When trigonal MoNbSSe3 (space group P3m1) is calculated with rev-vdW-DF2, the average DOS within approximately ±0.2 eV of the Fermi level is 0.474 states/eV per atom.
We ran LDA+SOC on orthorhombic Mn5As (space group Cmmm) and found that its average DOS within approximately ±0.2 eV of the Fermi level is 1.030 states/eV per atom, its max. atomic spin moment ms is 2.185 μ_B and its largest single-atom μ_orb (magnitude) is 0.013 μ_B.
We ran LDA on orthorhombic AgPdRhZr (space group Pmmm) and found that its average DOS within approximately ±0.2 eV of the Fermi level is 0.205 states/eV per atom and its average Fermi velocity is 3.998 10⁵ m/s.
When SrGaSi (space group Pmmm) is calculated with optPBE-vdW, the average DOS within approximately ±0.2 eV of the Fermi level is 0.396 states/eV per atom.